| Crystal | Case | Functional | Remark | E − EV of amorphous La2O3 for the vertical +2 → +1 transition [eV] | Ionic relaxation energy in charge state +1 after a vertical transition from charge state +2 [eV] | E − EV of amorphous La2O3 for the vertical +1 → +2 transition [eV] | Ionic relaxation energy in charge state +2 after a vertical transition from charge state +1 [eV] | Configuration coordinate displacement ΔQ for the +2/+1 transition [amu^½ Å] |
|---|---|---|---|---|---|---|---|---|
| an O vacancy near the interface of amorphous La2O3 on amorphous SiO2 | 1.5 Å into the amorphous La2O3 from interface 2, at a site bonded to 4 La | HSE | one site in one model; a nearby site is lower; a lower state of another sort isn't counted; not converged with the cell's size; a lower structure may be missing; this method missed its lab check; includes rebonding | 4.46 | 0.98 | 1.90 | 1.57 | 26.4 |